Computed values

When the reaction Al(hfac)2* + F* → Al vacancy + AlF(hfac)2(g) at a top Al atom (originally bonded to 3 O and 3 F) on fluorinated α-Al2O3(0001), with 15.3 F per nm² (1.37 nm² cell) is calculated with ωB97M-V//r2SCAN+rVV10 (remark: not checked against measurements), the E_des of the etch product is 1.91 eV.
When the reaction Zr(py)* + 4 F* → Zr vacancy + ZrF4(py)(g) (py = pyridine) at a top Zr atom (originally bonded to 6 F) on β-ZrF₄ (1̄11) surface (surface unit cell of 1.80 nm²) is calculated with HSE06-D3(BJ)//r2SCAN+rVV10 (remark: not checked against measurements; a state may be metastable), the E_des of the etch product is 2.58 eV.